Simulation summary

Calculations on an In atom (bonded to 5 O at 2.04 to 2.40 Å) in non-crystalline In–Ga–Zn oxide with [In]:[Ga]:[Zn] = 2:1:2 (melt-quench model no. 4, without defects) with r²SCAN (remark: such values missed their lab check, which had only other elements; a learned potential made the glass) yield a ¹¹⁵In NMR quadrupolar coupling parameter C_Q of 257 MHz and an EFG asymmetry parameter η of 0.53. With r²SCAN, we obtain for an In atom (bonded to 5 O; 2.85 Å from the defect) at interstitial H (charge -1; as H on metal; nearest metals In at 1.8 Å, In at 2.9 Å, Zn at 3.3 Å, In at 3.4 Å and Zn at 3.5 Å) in amorphous InGaZnO4 of low density (5.24 g/cm³) (remark: such values missed their lab check, which had only other elements; a learned potential made the glass; usually not the lowest form at this charge) a ¹¹⁵In NMR quadrupolar coupling parameter C_Q of 298 MHz and an EFG asymmetry parameter η of 0.86. Calculations on an In atom (bonded to 5 O at 2.07 to 2.21 Å) in non-crystalline In–Ga–Zn oxide with [In]:[Ga]:[Zn] = 1:1:4 (melt-quench model no. 2, without defects) with r²SCAN (remark: such values missed their lab check, which had only other elements; a learned potential made the glass) yield a ¹¹⁵In NMR quadrupolar coupling parameter C_Q of -222 MHz and an EFG asymmetry parameter η of 0.46. With HSE06 on r²SCAN geometries, we obtain for an In atom (with a share of the trapped electrons; neighbours O at 2.10, 2.23, 2.31 and 2.47 Å; nearest metal Zn at 2.65 Å; 2.6 Å from the defect) at interstitial H (charge -1; as a hydroxyl; nearest metals Zn at 2.5 Å, In at 2.6 Å, In at 2.6 Å, Ga at 2.7 Å and Zn at 2.9 Å) in amorphous In-Ga-Zn oxide (In:Ga:Zn = 5:1:6) (remark: such values missed their lab check, which had only other elements; a learned potential made the glass; it may ionize in a larger cell; metals trap two of the electrons, and in HSE06 such forms are almost never as stable as charge +1) a ¹¹⁵In NMR quadrupolar coupling parameter C_Q of -401 MHz and an EFG asymmetry parameter η of 0.32.